one-shot HSE06 on r2SCAN+rVV10 orbitals and geometries predicts that a free-standing (110) film of 4 cation layers cut from α-PbO2-type (Pbcn) TiO2 (indexed on a 4.5 × 5.5 × 4.9 Å cell, with 2 HF taken up on each face per 35 Å² cell) (remark: not checked against measurements; these methods wrongly put other TiO2 phases below rutile) has a 0 K formation energy E$_f$ relative to bulk rutile (P42/mnm) and HF(g) of -144.9 meV per cation and a ΔE$_{bulk}$ of the parent crystal vs. rutile (P42/mnm) of -8.7 meV per cation.